DFT results

compound & space group & system & theory & remark & result \\
\hline
N_O point defect near the interface of SiO$_2$ on Si$_3$N$_4$ & - & 0.3 Å into the amorphous SiO2 from interface 2, at a site bonded to 2 Si & hybrid DFT (HSE06) & one site in one model; one charge is only metastable; this method missed its lab check; includes rebonding & vertical level above valence band of amorphous Si3N4 (charge +1 to 0) 4.33 eV; relaxation energy after the vertical transition (charge +1 to 0) 5.45 eV; mass-weighted displacement ΔQ between the charge states (+1/0) 11.3 amu^½ Å \\
α-cristobalite SiO$_2$ (101) with a trimethylsiloxy grafting density of 2.4 nm⁻² and a surface OH density of 2.4 nm⁻² & - & Cl atom (bonded to Ga; one of 3 alike) of intact adsorbed GaCl3, coverage 0.61 per nm² & r2SCAN+rVV10 & one of several forms of this termination & bond length Cl-Ga 2.14 Å; height above the adsorbate-free surface's top heavy atom -0.5 Å \\
Si0.5Ge0.5(100), with OH on each dimer's Si and H on its Ge, on alternate sides of the row & - & band of the antisymmetric Hf-Cl stretch of Cl bonded to Hf (mixed with the motion of the slab's own bonds; 2 modes per cell) at the reacting site after the step O-H* + HfCl4 → O-HfCl3* + HCl, 1.2 nm² cell & r2SCAN+rVV10 & one random arrangement of the alloy; the product may have lower forms; less sure, as it couples to atoms that were held & harmonic wavenumber of the band's lowest mode 377 cm-1; harmonic wavenumber of the band's highest mode 397 cm-1; harmonic wavenumber (as seen by a field normal to the surface) 396 cm-1; harmonic wavenumber (as seen by a field parallel to the surface) 386 cm-1 \\
8-formula-unit perovskite BaTiO$_3$ cell containing 1 La and 1 Li in place of Ba atoms & - & lowest arrangement found, stress-free, space group P4mm, pseudocubic axes a ≤ b ≤ c, single domain at 0 K and fixed strain & DFT (PBEsol) & the same calculation in r2SCAN+rVV10 missed its lab check; the cell is polar, so this may be a frozen ferroelectric's response & permittivity between fields of ±1 MV/cm (along b) 190; polarization induced by 1 MV/cm (along b) 16.71 μC/cm²; energy density stored at 1 MV/cm (along b) 5.24 J/cm³ \\
amorphous phase of As$_2$Se$_3$ & - & reaction As-Se + NH3 → As-NH2 + H-Se of one molecule with one As-Se bond, at one 2.46 Å bond picked for a low transition state, with the attacked As bonded to 3 Se, and the leaving Se to 2 As at an angle of 91° to the bond & r2SCAN+rVV10 & a learned potential made the glass & zero-point correction to the energy of the molecule beside the bond before it reacts (relative to the free gas and the empty glass) 0.06 eV; zero-point correction to the transition-state energy (relative to the free gas and the empty glass) -0.06 eV; zero-point correction to the reaction energy (from the free gas and the empty glass) -0.03 eV \\
the reaction HCHO* → HCO* + H* on Ir(111) precovered with 1.9 (Cp) per nm² & - & 1.61 nm² cell & harmonic transition-state theory on r2SCAN+rVV10//rev-vdW-DF2 & the same calculation in rev-vdW-DF2 missed its lab check on clean surfaces' barriers; the layer has a lower arrangement that the search missed; any barrier to entering the layer is left out; the saddle is mainly another motion than the bond's breaking & log10 of the reaction probability per collision from the gas (300 °C, if the layer doesn't block it) 0.0 \\
monoclinic ZrO$_2$ & - & zirconium-site strontium adjacent to oxygen-site carbon, charge 0, on the O site with 3 Zr at 2.05 to 2.16 Å, atom: C with 2 O at 1.46 to 1.57 Å, 3 Zr at 2.18 to 2.45 Å and 1 Sr at 2.76 Å, part of the defect & r2SCAN ΔSCF & such values missed their lab check & initial-state part of the C 1s shift (relative to interstitial C at charge +4) -5.42 eV \\
wurtzite BeO & - & interstitial chromium & r2SCAN with HSE06 band edges & a lower state may be missing; less sure for a partly filled d or f shell; an unsure finite-size correction; a charge may not be stable; the host's gap may be too narrow & transition level above valence band (-2/-3) 9.12 eV; transition level below conduction band (-2/-3) 0.44 eV; transition level above valence band (-3/-4) 9.25 eV; transition level below conduction band (-3/-4) 0.32 eV \\
substitutional tin (Sn_Ga) near the interface in an amorphous Al$_2$O$_3$-on-InGa$_3$Zn$_2$O$_8$ stack, both layers amorphous & - & 0.7 Å into the amorphous InGa3Zn2O8 from interface 1, at a site bonded to 4 O, Fermi level at the VBM of amorphous InGa3Zn2O8, against grey Sn and α-Ga & DFT (r2SCAN) & one site in one model; not checked against measurements & formation energy (charge +1) -0.56 eV; formation energy (charge 0) 1.77 eV \\
gas-phase ligand exchange Ir(Me-amd)(CO)2 + Si2H6 → IrH(CO)2 + CH3NC(CH3)N(CH3)SiH2SiH3 & - & Me-amd: N,N'-dimethylacetamidinate & transition-state theory with Eckart tunneling on r2SCAN-D4//ωB97X-D3(BJ) & not checked against measurements & log10 of the rate constant in cm³ molecule⁻¹ s⁻¹ (100 °C, high-pressure limit) -26.0; log10 of the rate constant in cm³ molecule⁻¹ s⁻¹ (200 °C, high-pressure limit) -22.2; log10 of the rate constant in cm³ molecule⁻¹ s⁻¹ (300 °C, high-pressure limit) -20.3; log10 of the rate constant in cm³ molecule⁻¹ s⁻¹ (400 °C, high-pressure limit) -19.5 \\
InGaZnO$_4$ in a low-density amorphous state at 5.53 g/cm³ & - & Ga atom (bonded to 4 O; 3.01 Å from the defect) at an O vacancy with one H 2.5 Å away (charge -1; as H on metal; the missing O was bonded to 4 In; the metals nearest to the vacant site are In at 1.9 Å, In at 2.0 Å, In at 2.5 Å, In at 2.7 Å and Ga at 3.6 Å) & DFT (r2SCAN) & such values missed their lab check; a learned potential made the glass; metals trap two of the electrons, and in HSE06 such forms are almost never as stable as charge +1; includes a lasting rearrangement of the glass & quadrupole coupling C_Q of ⁷¹Ga 11.6 MHz; field-gradient asymmetry η 0.86 \\
Mo_6 cluster on the clean m-WO$_3$(001) surface & - & lowest form found, unreacted with the surface & rev-vdW-DF2 & the same calculation in r2SCAN+rVV10 missed its lab check; an atom lies within the surface; includes the cost of raising sunken adatoms to the surface; rests on an intact structure that is metastable against reacting with the surface & binding energy per atom against isolated adatoms (positive if bound) -0.14 eV; energy to detach one atom as an isolated adatom -0.12 eV \\
monolayer of Al$_2$S$_2$Se adopting the α-In$_2$Se$_3$ structure, layer sequence S–Al–Se–Al–S from top to bottom & - & relaxed from a polar start, fourfold metal below and sixfold above & HSE06 on r2SCAN+rVV10 geometries & not checked against measurements; another form is lower than the polar one & out-of-plane 2D polarization (positive upward) -19.28 pC/m; electrostatic potential step (vacuum above minus below) -2.177 V \\
hexagonal Y & No. 194 & cleavage along the (10$\bar{1}$0) plane, cut between atomic planes 2.13 Å apart & r2SCAN+rVV10 on r2SCAN geometries & not checked against measurements & relaxed work of separation (both faces together, in the 1×1 cell) 2.30 J/m²; rigid work of separation (both faces together, unrelaxed) 2.38 J/m²; peak traction (in rigid separation, estimated at r2SCAN's peak opening) 9.48 GPa \\
rutile TiO2 & P42/mnm & Ga on Ti's site next to interstitial H, charge 0, C1 symmetry, local vibrational mode: the 2nd highest of 2, a bend or wag of H across its bond to O & DFT (r2SCAN) & the perfect host has unstable modes in r2SCAN & share of the mode's kinetic energy (on the defect's H) 0.94; share of the mode's kinetic energy (on an O 0.98 Å from the defect's H) 0.03; angle of the motion from the c axis (for the defect's H) 84 degrees \\
Al$_2$O$_3$ (amorphous, 7.2 surface OH per nm²) & - & surface O atom (bonded to 2 Al; 4.9 Å below the adsorbate-free surface's top heavy atom) beside reacted ZrCp(NMe2)3 (turned into C11H24N3Zr (with H from the slab, on O)), coverage 0.45 per nm² & r2SCAN+rVV10 & one small patch, and a learned potential made the glass; the surface is metastable, as it has a lower form; other products may be lower & shortest bond length O-Al 1.70 Å; longest bond length O-Al 1.72 Å \\